First-principles data

Crystal; Symmetry; Method; Formation energy [eV per atom]
orthorhombic potassium platinum gallium selenide (KPtGaSe4); Pnma; r2SCAN+rVV10; -0.71